First-principles data

| Formula | Space group | Functional | Result |
|---|---|---|---|
| ScIn2S4 | Imma, No. 74 | r2SCAN | E_f -1.2 eV/atom |
| CsIO3 | Pmn21 | r2SCAN | ω_LO,max 808 cm^-1 |